Computed values

Task: estimate the r2SCAN meta-GGA result for the Hf_In-V_Ga associate in monoclinic IGZO (P2/m) (cation-ordered structure, In site coordinated by 6 O, average distance 2.19 Å, total magnetic moment 2 μB for q = 0 and 1 μB for q = -1) (remark: one charge is never the lowest (negative U); from an extrapolated curve; such barriers missed their lab check, and real ones can be far lower).
Answer: classical electron capture barrier at charge 0 from the configuration coordinate diagram 0.60 eV

Q: What does DD-r2SCAN give for the Be_C-O_C associate in diamond (carbon) (net magnetization 1 μB (q = +1), 0 μB (q = 0)) (remark: from an extrapolated curve; such barriers missed their lab check, and real ones can be far lower)?
A: The classical h⁺ capture barrier (CCD curve crossing, q_initial = 0) is 0.06 eV.